Simulation summary

Cr adatom on a free-standing 1T-PtSe2 monolayer with a nearest-neighbour Se divacancy across the layer, one vacancy in the top and one in the bottom face | HSE06+rVV10 on r2SCAN+rVV10 geometries (remark: the same calculation in r2SCAN+rVV10 missed its lab check; may not be converged) | energy at the top of the pass-through barrier, relative to the atom far from the sheet -3.04 eV | transition-state energy of through-layer migration, adatom on the pristine layer as reference -1.52 eV
one W atom on free-standing pristine monolayer 1H-WSe2, at 4% biaxial tension | RPBE on r2SCAN+rVV10 geometries (remark: the same calculation in r2SCAN+rVV10 missed its lab check; the top is a crossing of two electronic states) | energy at the top of the pass-through barrier, relative to the atom far from the sheet -0.58 eV
single Ta atom on S-deficient freestanding monolayer GaS, one S atom removed from the top surface | r2SCAN+rVV10 (remark: this method missed its lab check; the top is a crossing of two electronic states) | energy at the top of the pass-through barrier, relative to the atom far from the sheet -2.31 eV | saddle-point energy for Ta permeation through the sheet, relative to bulk Ta 5.99 eV | transition-state energy of through-layer migration, adatom on the pristine layer as reference 0.43 eV
one Sr atom on suspended single-layer 1H-TaS2 containing one Ta vacancy | r2SCAN+rVV10 on rev-vdW-DF2 geometries (remark: this method missed its lab check; the highest hop lies on one face, not in the crossing; noisy, as this method makes the sheet falsely magnetic) | energy at the top of the pass-through barrier, relative to the atom far from the sheet -4.63 eV | transition-state energy of through-layer migration, adatom on the pristine layer as reference 0.36 eV
isolated Ti atom on free-standing monolayer 1H-MoS2 with one Re-for-Mo substitution | r2SCAN+rVV10 (remark: this method missed its lab check) | energy at the top of the pass-through barrier, relative to the atom far from the sheet -1.43 eV | saddle-point energy for Ti permeation through the sheet, relative to bulk Ti 3.45 eV | transition-state energy of through-layer migration, adatom on the pristine layer as reference 1.02 eV
one molybdenum atom on an unsupported, defect-free monolayer of 1H-MoS2 | rev-vdW-DF2 on r2SCAN+rVV10 geometries (remark: the same calculation in r2SCAN+rVV10 missed its lab check; the saddle is unconfirmed) | energy at the top of the pass-through barrier, relative to the atom far from the sheet 0.16 eV
Ir adatom on a free-standing 1T-PtSe2 monolayer with a nearest-neighbour Se divacancy across the layer, one vacancy in the top and one in the bottom face | HSE06+rVV10 on r2SCAN+rVV10 geometries (remark: the same calculation in r2SCAN+rVV10 missed its lab check) | energy at the top of the pass-through barrier, relative to the atom far from the sheet -4.39 eV | transition-state energy of through-layer migration, adatom on the pristine layer as reference -1.01 eV
one Pt atom on defect-free freestanding single-layer 1T-ZrS2 | HSE06+rVV10 on r2SCAN+rVV10 geometries (remark: the same calculation in r2SCAN+rVV10 missed its lab check; may not be converged) | energy at the top of the pass-through barrier, relative to the atom far from the sheet -2.44 eV
Ir adatom on free-standing O-doped 1H-MoS2 monolayer (one upper-face S replaced by O) | RPBE on r2SCAN+rVV10 geometries (remark: the same calculation in r2SCAN+rVV10 missed its lab check) | energy at the top of the pass-through barrier, relative to the atom far from the sheet 0.70 eV | transition-state energy of through-layer migration, adatom on the pristine layer as reference 3.15 eV
single Ca atom on free-standing ML 1H-NbS2 with one empty S column | rev-vdW-DF2 (remark: the same calculation in r2SCAN+rVV10 missed its lab check) | energy at the top of the pass-through barrier, relative to the atom far from the sheet -1.82 eV | saddle-point energy for Ca permeation through the sheet, relative to bulk Ca 0.04 eV | transition-state energy of through-layer migration, adatom on the pristine layer as reference 3.35 eV
one Sb atom on free-standing nanoporous graphene with a F-terminated one-ring pore (6 C atoms removed, 6 rim atoms each bonded to one F) | HSE06+rVV10 on r2SCAN+rVV10 geometries (remark: the same calculation in r2SCAN+rVV10 missed its lab check; the highest hop lies on one face, not in the crossing) | energy at the top of the pass-through barrier, relative to the atom far from the sheet 1.72 eV | transition-state energy of through-layer migration, adatom on the pristine layer as reference 1.91 eV
one Ti atom on free-standing monolayer 1T-PtSe2 with one Se vacancy in the upper face | HSE06+rVV10 on r2SCAN+rVV10 geometries (remark: the same calculation in r2SCAN+rVV10 missed its lab check) | energy at the top of the pass-through barrier, relative to the atom far from the sheet -2.96 eV
one Li atom on defect-free freestanding single-layer 1T-ZrS2 | r2SCAN+rVV10 (remark: this method missed its lab check; may not be converged) | energy at the top of the pass-through barrier, relative to the atom far from the sheet 0.63 eV | saddle-point energy for Li permeation through the sheet, relative to bulk Li 2.25 eV
W single atom on pristine GaSe monolayer, free-standing | RPBE on r2SCAN+rVV10 geometries (remark: the same calculation in r2SCAN+rVV10 missed its lab check; the top is a crossing of two electronic states) | energy at the top of the pass-through barrier, relative to the atom far from the sheet -0.27 eV
one Sb atom on free-standing monolayer 1H-MoSe2 with one Mo vacancy | RPBE on r2SCAN+rVV10 geometries (remark: the same calculation in r2SCAN+rVV10 missed its lab check; the top is a crossing of two electronic states) | energy at the top of the pass-through barrier, relative to the atom far from the sheet -0.81 eV | transition-state energy of through-layer migration, adatom on the pristine layer as reference -0.89 eV
single In atom on Se-deficient freestanding monolayer 1T-PtSe2, one Se atom removed from the top surface | HSE06+rVV10 on r2SCAN+rVV10 geometries (remark: the same calculation in r2SCAN+rVV10 missed its lab check; may not be converged; the highest hop lies on one face, not in the crossing) | energy at the top of the pass-through barrier, relative to the atom far from the sheet -1.43 eV | transition-state energy of through-layer migration, adatom on the pristine layer as reference 0.29 eV
one Ru atom adsorbed on 2% biaxially tensile-strained free-standing pristine graphene | r2SCAN+rVV10 (remark: this method missed its lab check; the saddle is unconfirmed) | energy at the top of the pass-through barrier, relative to the atom far from the sheet 5.76 eV | saddle-point energy for Ru permeation through the sheet, relative to bulk Ru 12.43 eV
one Cd atom on defect-free freestanding single-layer 1T-HfSe2 | rev-vdW-DF2 on r2SCAN+rVV10 geometries (remark: the same calculation in r2SCAN+rVV10 missed its lab check; may not be converged) | energy at the top of the pass-through barrier, relative to the atom far from the sheet 3.40 eV
single Ga atom on S-deficient freestanding monolayer 1T-PtS2, one S atom removed from the top surface | RPBE on r2SCAN+rVV10 geometries (remark: the same calculation in r2SCAN+rVV10 missed its lab check; may not be converged) | energy at the top of the pass-through barrier, relative to the atom far from the sheet -0.32 eV | transition-state energy of through-layer migration, adatom on the pristine layer as reference 0.94 eV
single strontium atom on free-standing graphene with a triple vacancy | r2SCAN+rVV10 (remark: this method missed its lab check; the saddle is unconfirmed) | energy at the top of the pass-through barrier, relative to the atom far from the sheet -1.87 eV | saddle-point energy for Sr permeation through the sheet, relative to bulk Sr 0.11 eV | transition-state energy of through-layer migration, adatom on the pristine layer as reference -0.62 eV
one Mo atom on free-standing graphene with a four-atom hole (one C and its three neighbours) whose 6 rim atoms each carry one H | HSE06+rVV10 on r2SCAN+rVV10 geometries (remark: the same calculation in r2SCAN+rVV10 missed its lab check; may not be converged) | energy at the top of the pass-through barrier, relative to the atom far from the sheet -1.31 eV | transition-state energy of through-layer migration, adatom on the pristine layer as reference -1.04 eV
one Cr atom on free-standing monolayer 1H-WS2 with O in place of one S of the upper face | HSE06+rVV10 on r2SCAN+rVV10 geometries (remark: the same calculation in r2SCAN+rVV10 missed its lab check; the path crosses beside the opening) | energy at the top of the pass-through barrier, relative to the atom far from the sheet 3.33 eV | transition-state energy of through-layer migration, adatom on the pristine layer as reference 4.16 eV
one Zn atom on free-standing monolayer 1T-SnS2 with one S vacancy in the upper face | r2SCAN+rVV10 (remark: this method missed its lab check; may not be converged) | energy at the top of the pass-through barrier, relative to the atom far from the sheet -0.40 eV | saddle-point energy for Zn permeation through the sheet, relative to bulk Zn 1.28 eV | transition-state energy of through-layer migration, adatom on the pristine layer as reference 0.77 eV
one Pt atom on free-standing nanoporous graphene with a F-terminated one-ring pore (6 C atoms removed, 6 rim atoms each bonded to one F) | RPBE on r2SCAN+rVV10 geometries (remark: the same calculation in r2SCAN+rVV10 missed its lab check) | energy at the top of the pass-through barrier, relative to the atom far from the sheet 0.37 eV | transition-state energy of through-layer migration, adatom on the pristine layer as reference 1.46 eV